Relaxed structures from a DFT study of Au on Ga's site in Ga2O3 (C2/m); on the Ga site with 6 O at 1.94 to 2.07 Å

They can include metastable forms, forms that only their symmetry keeps from distorting, and reference structures, such as a clean host or a free molecule. Many lattices were held, and may come from another functional. Learned potentials proposed many of the starting structures, and made any amorphous part.

A supercell with the defect (1 Au, 135 Ga and 204 O atoms, charge -2), relaxed in r2SCAN:
340
Lattice="-8.9059 -7.5996 11.2798 -7.5171 13.6793 5.6388 -10.8679 -12.1593 -5.6454" pbc="T T T"
O -11.182 -10.642 -4.255
Ga -10.133 -9.124 -4.017
O -7.377 -7.599 -3.383
O -9.717 -9.126 -2.21
O -9.719 -6.077 -2.214
Ga -12.955 -12.162 -1.679
Ga -12.954 -9.122 -1.676
Ga -12.954 -6.082 -1.674
Ga -6.816 -4.561 -1.658
Ga -12.96 -3.041 -1.67
O -11.963 -10.643 -1.378
O -11.967 -7.602 -1.365
O -11.967 -4.559 -1.368
O -5.826 -3.034 -1.357
O -5.828 -6.083 -1.344
Ga -10.05 -7.602 -1.075
Ga -10.051 -4.567 -1.061
Ga -16.186 -3.049 -1.05
Ga -3.923 -3.037 -1.043
O -14.288 -12.154 -0.377
O -14.292 -9.117 -0.364
O -14.292 -6.081 -0.362
O -8.162 -4.56 -0.358
O -14.293 -3.047 -0.36
O -8.161 -1.523 -0.361
O -8.168 -7.597 -0.346
O -14.284 -0.031 -0.349
O -10.221 -6.078 0.35
O -10.218 -3.042 0.349
O -10.214 -0.007 0.349
O -16.35 -10.643 0.362
O -10.215 -9.115 0.351
O -16.351 -7.601 0.353
O -16.351 -4.565 0.35
O -16.354 -1.539 0.354
O -4.097 -1.522 0.355
O -16.354 1.454 0.374
Ga -14.427 -13.668 1.033
Ga -14.443 -10.629 1.033
Ga -14.458 -7.598 1.04
Ga -8.338 -6.082 1.041
Ga -14.459 -4.558 1.036
Ga -8.33 -3.045 1.04
Ga -14.457 -1.519 1.04
Ga -2.209 -1.517 1.042
Ga -8.332 -0.003 1.04
Ga -2.205 1.525 1.041
Ga -8.333 3.039 1.042
Ga -14.441 1.524 1.051
O -12.53 -10.623 1.353
O -12.552 -7.596 1.371
O -6.428 -6.079 1.378
O -12.554 -4.56 1.371
O -18.679 -3.039 1.368
O -6.424 -3.041 1.37
O -12.548 -1.528 1.371
O -18.69 -0.002 1.376
O -6.426 -0.001 1.369
O -12.531 1.502 1.384
O -6.425 3.042 1.373
Ga -17.686 -10.653 1.686
Ga -11.542 -9.108 1.657
Ga -17.69 -7.605 1.658
Ga -11.553 -6.078 1.65
Ga -17.684 -4.56 1.659
Ga -5.426 -4.561 1.662
Ga -11.55 -3.044 1.653
Ga -17.686 -1.515 1.661
Ga -5.429 -1.52 1.661
Ga -11.545 -0.013 1.657
Ga -17.695 1.525 1.663
Ga -5.432 1.519 1.665
Ga -11.547 3.029 1.671
O -14.721 -12.137 2.173
O -14.809 -9.112 2.196
O -8.693 -7.599 2.208
O -14.818 -6.076 2.196
O -8.692 -4.561 2.2
O -14.817 -3.041 2.199
O -8.694 -1.523 2.195
O -14.811 -0.009 2.204
O -2.575 0 2.199
O -8.688 1.518 2.2
O -14.78 3.015 2.229
O -2.576 3.045 2.203
O -8.686 4.558 2.202
O -17.021 -17.196 3.266
O -17.028 -13.206 3.255
O -11.076 -9.119 3.432
O -17.212 -7.574 3.429
O -11.087 -6.084 3.424
O -17.207 -4.553 3.431
O -4.946 -4.562 3.43
O -11.09 -3.043 3.426
O -17.206 -1.518 3.433
O -4.946 -1.516 3.428
O -11.08 -0.001 3.431
O -17.213 1.518 3.435
O -4.961 1.52 3.439
O -11.067 3.033 3.446
O -4.962 4.555 3.441
O -11.075 6.082 3.43
O -4.959 7.593 3.437
O -17.23 -10.563 3.452
Au -17.051 -15.2 3.664
Ga -14.366 -12.152 3.972
Ga -14.345 -9.121 3.974
Ga -8.217 -7.595 3.981
Ga -14.347 -6.081 3.971
Ga -20.474 -4.556 3.965
Ga -8.219 -4.556 3.977
Ga -14.344 -3.04 3.972
Ga -20.468 -1.519 3.96
Ga -8.223 -1.526 3.973
Ga -14.344 -0.001 3.974
Ga -8.223 1.513 3.979
Ga -14.331 3.041 3.988
Ga -8.217 4.556 3.976
Ga -14.347 6.08 3.986
Ga -8.221 7.594 3.973
O -19.469 -3.04 4.24
O -7.206 -3.039 4.224
O -19.47 0 4.242
O -7.218 -0.006 4.244
O -19.502 -12.15 4.25
O -13.341 -10.632 4.255
O -19.495 -9.107 4.264
O -13.348 -7.597 4.257
O -19.478 -6.076 4.252
O -7.215 -6.075 4.251
O -13.35 -4.561 4.259
O -13.347 -1.522 4.264
O -13.345 1.512 4.285
O -7.223 3.035 4.264
O -13.345 4.565 4.3
O -7.222 6.077 4.266
O -7.227 9.114 4.264
Ga -11.445 -10.64 4.593
Ga -17.577 -9.086 4.6
Ga -11.442 -7.601 4.585
Ga -17.57 -6.069 4.591
Ga -11.441 -4.565 4.582
Ga -17.57 -3.034 4.596
Ga -5.297 -3.039 4.592
Ga -11.438 -1.519 4.581
Ga -17.568 0.003 4.594
Ga -5.311 -0.005 4.599
Ga -11.442 1.52 4.591
Ga -17.567 3.044 4.584
Ga -5.317 3.033 4.604
Ga -11.438 4.566 4.583
Ga -5.313 6.073 4.596
Ga -11.439 7.597 4.582
Ga -17.597 -12.112 4.667
O -15.643 -12.089 5.308
O -15.668 -9.088 5.286
O -9.56 -7.606 5.273
O -15.675 -6.073 5.281
O -21.805 -4.563 5.264
O -9.572 -4.571 5.258
O -15.676 -3.039 5.28
O -21.797 -1.519 5.255
O -9.572 -1.511 5.258
O -15.677 -0.001 5.282
O -9.563 1.529 5.276
O -15.675 3.043 5.287
O -9.55 4.565 5.284
O -9.551 7.599 5.282
O -9.555 10.636 5.287
O -15.418 -15.2 5.526
O -17.695 -13.485 6.046
O -17.741 -10.575 6.008
O -11.604 -9.118 5.988
O -17.734 -7.586 5.991
O -11.62 -6.087 5.981
O -17.73 -4.564 5.988
O -5.467 -4.552 5.983
O -11.625 -3.042 5.985
O -17.731 -1.521 5.99
O -5.467 -1.526 5.979
O -11.622 0.007 5.985
O -17.726 1.526 5.99
O -11.612 3.047 5.998
O -11.607 6.083 5.999
O -11.609 9.118 5.997
O -17.695 -16.914 6.055
Ga -15.879 -13.697 6.682
Ga -21.975 -12.165 6.678
Ga -15.83 -10.642 6.684
Ga -21.98 -9.126 6.681
Ga -9.716 -9.12 6.68
Ga -15.836 -7.602 6.678
Ga -21.966 -6.093 6.676
Ga -9.734 -6.088 6.677
Ga -15.849 -4.561 6.681
Ga -21.946 -3.05 6.674
Ga -9.762 -3.041 6.696
Ga -15.849 -1.518 6.68
Ga -9.74 0.009 6.678
Ga -15.846 1.524 6.681
Ga -9.723 3.044 6.683
Ga -15.851 4.566 6.68
Ga -9.724 6.081 6.681
Ga -9.722 9.12 6.681
O -7.866 -3.04 6.877
O -7.844 0.022 6.944
O -20.057 -15.202 7.021
O -20.085 -12.162 7.023
O -13.918 -10.615 7.024
O -20.074 -9.124 7.015
O -13.93 -7.59 7.016
O -20.05 -6.099 6.991
O -7.84 -6.095 6.953
O -13.942 -4.556 7.012
O -20.025 -3.058 6.961
O -13.942 -1.516 7.013
O -20.023 0.017 6.962
O -13.941 1.522 7.022
O -7.816 3.037 7.006
O -13.945 4.562 7.025
O -7.814 6.08 7.011
Ga -6.852 -1.513 7.246
Ga -19.036 -13.682 7.256
Ga -12.937 -12.143 7.312
Ga -19.079 -10.65 7.299
Ga -12.925 -9.104 7.305
Ga -19.064 -7.614 7.302
Ga -12.936 -6.07 7.302
Ga -19.065 -4.578 7.302
Ga -6.846 -4.561 7.259
Ga -12.947 -3.036 7.303
Ga -19.081 -1.522 7.299
Ga -12.94 0.003 7.303
Ga -19.06 1.535 7.302
Ga -12.942 3.044 7.305
Ga -12.946 6.082 7.302
O -22.347 -13.686 7.839
O -22.345 -10.643 7.839
O -16.198 -9.112 7.841
O -22.331 -7.609 7.84
O -10.099 -7.613 7.838
O -16.204 -6.081 7.838
O -22.24 -4.582 7.813
O -10.118 -4.585 7.824
O -16.204 -3.04 7.839
O -22.126 -1.519 7.805
O -10.116 -1.497 7.824
O -16.205 0.001 7.84
O -10.101 1.534 7.839
O -16.208 3.043 7.841
O -10.085 4.566 7.841
O -10.077 7.601 7.838
O -10.081 10.639 7.836
O -16.171 -12.133 7.863
O -18.604 -10.64 9.073
O -24.733 -9.142 9.072
O -12.465 -9.113 9.082
O -18.591 -7.604 9.074
O -24.747 -6.152 9.098
O -12.478 -6.078 9.078
O -18.585 -4.566 9.074
O -12.476 -3.038 9.076
O -18.601 -1.521 9.072
O -12.48 0.004 9.079
O -18.583 1.524 9.074
O -12.477 3.045 9.081
O -12.475 6.08 9.079
Ga -15.733 -9.123 9.613
Ga -21.866 -7.602 9.618
Ga -9.616 -7.606 9.613
Ga -15.735 -6.081 9.613
Ga -21.89 -4.568 9.613
Ga -9.613 -4.544 9.61
Ga -15.739 -3.041 9.616
Ga -9.61 -1.537 9.61
Ga -15.738 0 9.615
Ga -9.616 1.525 9.612
Ga -15.739 3.042 9.615
Ga -9.615 4.567 9.615
Ga -21.873 -1.52 9.651
O -20.865 -9.124 9.903
O -14.74 -7.6 9.904
O -20.862 -6.088 9.897
O -8.636 -6.089 9.899
O -14.74 -4.56 9.904
O -20.864 -3.061 9.894
O -8.683 -3.041 9.864
O -14.74 -1.52 9.904
O -20.862 0.019 9.894
O -14.743 1.521 9.904
O -14.741 4.561 9.905
Ga -18.956 -9.124 10.229
Ga -25.095 -7.628 10.242
Ga -12.834 -7.597 10.239
Ga -18.964 -6.081 10.231
Ga -12.828 -4.558 10.239
Ga -18.974 -3.042 10.23
Ga -12.828 -1.519 10.24
Ga -18.972 0.001 10.232
Ga -12.833 1.524 10.238
Ga -12.837 4.565 10.242
Ga -12.827 7.604 10.24
Ga -25.117 -4.605 10.318
O -10.951 -7.608 10.924
O -17.067 -6.082 10.922
O -10.962 -4.577 10.933
O -17.074 -3.038 10.922
O -10.96 -1.5 10.933
O -17.073 -0.003 10.922
O -10.95 1.532 10.925
O -17.067 3.041 10.923
O -10.947 4.565 10.924
O -23.16 -4.631 10.955
O -13.011 -6.088 11.636
O -19.121 -4.568 11.635
O -13.002 -3.039 11.634
O -19.138 -1.521 11.634
O -13.007 0.01 11.637
O -19.121 1.526 11.635
O -13.005 3.044 11.638
O -13.001 6.085 11.649
Ga -23.394 -3.024 12.325
Ga -11.086 -3.04 12.314
Ga -17.248 -1.521 12.322
Ga -17.24 1.519 12.319
O -15.33 4.568 12.649
O -21.454 -3.069 12.73
O -15.333 -1.519 12.654
O -21.455 0.034 12.727
O -15.333 1.523 12.653
Ga -14.328 -3.038 12.943
Ga -20.502 -1.517 12.928
Ga -14.336 0.003 12.943
Ga -14.339 3.049 12.945
Ga -14.333 6.099 12.977
O -17.594 -0.001 13.479
O -17.599 3.037 13.478
O -19.968 1.532 14.726
Ga -17.136 3.033 15.253
O -16.145 4.546 15.553
